180° domain wall on (010) in ferroelectric orthorhombic Pca2_1 HfO₂ with Y substituted for Hf at the wall (with the tetragonal pattern kept and the polar layers in register, at -1% biaxial strain across the polar axis, charge -1, defect at (0, 0, 0) of the non-polar parent's cell, one defect per 53 Å² of wall) was studied in r2SCAN on r2SCAN+rVV10 geometries (remark: not checked against measurements; uncorrected for its images' field, which can attract the wall), where its energy difference between the two domains (absolute value) equals 0.001 eV. An O atom (bonded to 3 Ga; 3.26 Å from the defect) at interstitial H (charge -1; as H on metal; nearest metals Ga at 1.5 Å, Ga at 3.0 Å, Ga at 3.1 Å, Ga at 3.1 Å and Ga at 3.2 Å) in amorphous Ga2O3 was studied in LAK on r2SCAN geometries (remark: such values missed their lab check; a learned potential made the glass; usually not the lowest form at this charge), where its ¹⁷O quadrupole coupling constant (C_Q) equals 5.02 MHz.